Simulation summary

Q: What does r²SCAN give for an O monovacancy near the interface of ZnO(11-20) capped with amorphous Al2O3 (site in the amorphous Al2O3 film, 3.5 Å off interface 2, CN = 3 (Al)) (remark: one site in one model; one charge is only metastable; not converged with the cell's size; the same calculation in HSE06 missed its lab check)?
A: The Et − Ev (+1/0), ZnO is 2.18 eV.